Simulation summary

According to PBEsol, an Al2AsSb(11-20) slab in R3m (film 6.3 angstroms in thickness) (remark: doubtful: it includes the strain energy of another functional's geometry) has a surface energy of 0.7 J/m².
According to r²SCAN, the (110) surface of chalcopyrite AgInS2 in I-42d (4.2 Å film) (remark: doubtful: it includes the strain energy of another functional's geometry) has a surface energy of 0.4 J/m².
According to PBEsol, a rutile hafnium dioxide(0 0 1) slab (film 9.6 angstroms in thickness) has a surface energy of 1.9 J/m².
According to PBE, a TaAsP(1 1 0) slab in C2/m (film 12.3 angstroms in thickness) has a surface energy of 1.4 J/m².
According to PET-OMAD-S (machine-learned potential), the (1 0 0) surface plane of strontium copper antimonide (SrCu2Sb2) in P4/nmm (film 9.0 angstroms in thickness) has a surface energy of 0.6 J/m².
According to MACE-MPA-0 (machine-learned potential), the (0 0 1) surface plane of BaSi (barium monosilicide) in Cmcm (film 10.4 angstroms in thickness) has a surface energy of 0.5 J/m².
At the PBEsol level, the (11-20) surface of CaGe2 in P63mc (8.0 Å film) shows a surface energy of 0.9 J/m².
At the PET-MAD-S 1.6 (machine-learned potential) level, the (001) surface of GaCl2 in Pnna (9.5 Å film) shows a surface energy of 0.1 J/m².
At the LDA level, the (1 0 1) surface plane of cobalt nickel silicide (CoNiSi4) in P4/mmm (film 9.2 angstroms in thickness) (remark: doubtful: it includes the strain energy of another functional's geometry) shows a surface energy of 1.7 J/m².
At the LDA level, a rutile magnesium difluoride(1 1 0) slab in P4_2/mnm (film 9.8 angstroms in thickness) (remark: doubtful: it includes the strain energy of another functional's geometry) shows a surface energy of 0.9 J/m².
At the PBE level, a rocksalt hafnium(IV) carbide(0 0 1) slab in Fm-3m (film 20.9 angstroms in thickness) shows a surface energy of 1.7 J/m². In experiments on HfC (phase not stated), the mean surface energy is 1.825 J/m² (1773 K, multiphase equilibrium).
According to EAM (force field), the (1 1 0) surface plane of Fe2PtNi intermetallic in Pmmm (film 8.5 angstroms in thickness) has a surface energy of 2.1 J/m².
According to PBEsol, the (0 1 0) surface plane of gallium aluminum antimonide (GaAlSb2) in Cm (film 8.3 angstroms in thickness) has a surface energy of 0.6 J/m².
According to PBEsol, the (1 0 0) surface plane of LaCuOSe (lanthanum copper oxyselenide) in P4/nmm (film 6.1 angstroms in thickness) (remark: doubtful: it includes the strain energy of another functional's geometry) has a surface energy of 0.8 J/m².
According to PBE, a B20 nickel monosilicide(0 0 1) slab in P2_13 (film 6.7 angstroms in thickness) (remark: doubtful: it includes the strain energy of another functional's geometry) has a surface energy of 0.8 J/m².
At the PBE level, the (010) surface of Nb2AsP in Imm2 (6.9 Å film) shows a surface energy of 2.4 J/m².